monoclinic Nd3TaN4 (space group C2/c, No. 15) | r2SCAN | ΔEf: -1.49 eV per atom
orthorhombic GeWO4 (space group Pnna, No. 52) | r2SCAN | ΔEf: -1.93 eV per atom
tetragonal CoRuAlSi (space group P4/nmm, No. 129) | r2SCAN (remark: the magnetic order is undecided) | energy gain of the FM state over the most stable alternative spin configuration: 2 meV per magnetic atom
(110) cubic ScCuSb surface (space group F-43m, No. 216) | r2SCAN | specific surface energy: 0.82 J/m^2
rhombohedral Cs2Ba3Ag18 (space group R-3m, No. 166) | r2SCAN+rVV10 | weighted surface energy γ̄ (Wulff shape): 0.24 J/m^2 | Wulff area fraction of the main facet family: 77 % | flatness of the minimum-surface-energy crystal shape: 6.01 | Wulff shape elongation: 1 | Wulff shape sphericity Ψ: 0.56 | formation energy ΔEf for a 5 nm crystallite: 0.007 eV per atom
(010) monoclinic CaLaNiTaO6 surface (space group Pc, No. 7), against: GaAs | band alignment (HSE06, as a correction to r2SCAN+U) | lower of the electron and hole barriers from GaAs (HSE06, most stable facet): 1.77 eV
cubic Na4Pt7Ga6 (space group Im-3m, No. 229) | r2SCAN | modulus of elasticity in shear: 47 GPa | Young's modulus E: 123 GPa
rhombohedral Hf2BO (space group R-3m, No. 166) | r2SCAN | weighted surface energy γ̄ (Wulff shape): 1.62 J/m^2 | Wulff area fraction of the main facet family: 51 % | flatness of the minimum-surface-energy crystal shape: 1.46 | Wulff shape elongation: 1 | Wulff shape sphericity Ψ: 0.87 | formation energy ΔEf for a 5 nm crystallite: -1.537 eV per atom
hexagonal Li2Hf3N4 (space group P63mc, No. 186) | r2SCAN | modulus of elasticity in shear: 144 GPa | Young's modulus E: 341 GPa
(211) orthorhombic ScW3B4 surface (space group Amm2, No. 38) | PBEsol | specific surface energy: 2.95 J/m^2
tetragonal Th4Co5AlSi14 (space group I4, No. 79), interstitial He atom | r2SCAN | He–host binding energy for a single guest atom: -0.32 eV | relaxation volume of one He interstitial: 1.4 Å3 | change in total magnetization of the cell upon insertion of one He atom: 0.00 μ_B
(10-10) D019 Fe3Sn surface | r2SCAN | specific surface energy: 1.18 J/m^2
orthorhombic Ca2Al2O5 (space group Pmna, No. 53) | HSE06 | calculated energy band gap: 2.62 eV
KY2Bi20Cu12O24Se10 (space group P4mm) | r2SCAN+rVV10 | ΔEf: -1.06 eV per atom
Zn4Be12PoSe15 (space group Cm) | r2SCANh | ΔEf: -0.88 eV per atom
α-CoSO4 | r2SCAN+U | B0: 82 GPa
(111) orthorhombic Co2AlB2 surface (space group Cmmm, No. 65) | RPBE (remark: on (111), nearest to B) | RPBE energy barrier for dissociative chemisorption of N2(g): 1.90 eV | dissociative chemisorption energy of N2 with fragments on neighbouring sites at the RPBE level: -0.06 eV
cubic AgMg26Se26At (space group F-43m, No. 216) | HSEsol | ΔEf: -1.34 eV per atom
orthorhombic BeGeAs2 (space group Pna21, No. 33) | r2SCAN+rVV10 | volume per atom: 19.6 Å3/atom
BaCdThTe4 (space group Ama2) | r2SCAN+rVV10 | calculated density: 6.28 g/cm3 | energy above the convex hull of competing phases: 157 meV per atom | crystal binding energy relative to isolated atoms: 4.07 eV per atom
triclinic RaSn2O5 (space group P-1, No. 2) | HSE06 | magnetic moment: 0.00 μB per atom
(203) orthorhombic C3S2 surface (space group Cmce, No. 64) | r2SCAN+rVV10 | specific surface energy: 0.13 J/m^2
(110) tetragonal Lu6FeV5O24 surface (space group I-4m2, No. 119), on: anion | r2SCAN+U | H adsorption energy at an anion site: -2.35 eV
tetragonal TaMo7Ge4Si12 (space group I4/mmm, No. 139) | r2SCAN | calculated density: 7.36 g/cm3 | energy above the convex hull of competing phases: 63 meV per atom | crystal binding energy relative to isolated atoms: 5.30 eV per atom | total density of states (TDOS) at EF: 0.22 per eV per atom